DFT results

ordered Al$_{0.25}$Ga$_{0.75}$P (space group P-43m, no. 215), -1.2% (001) biaxial strain by GGA-PBEsol -> lowest optical-branch frequency at the BZ center (negative for an imaginary mode) 93.54 1/cm, ε$_∞$ (isotropic average) 9.964, directionally averaged long-wavelength refractive index 3.157
Mo1 S2 Se2 V1 (space group P3m1, no. 156) by r2SCAN+rVV10 -> maximum atom-resolved spin moment 1.004 μ_B